{"formula": "Sn3PbCa8O16", "sg": "#10", "xc": "r²SCAN", "density [g/cm³]": 5.12, "energy above competing phases [meV/atom]": 1, "cohesive energy [eV/atom]": 5.31}
{"formula": "ordered Ge0.75Si0.25O2", "sg": "#65", "xc": "r²SCAN", "density [g/cm³]": 5.81, "energy above competing phases [meV/atom]": 50, "cohesive energy [eV/atom]": 5.32}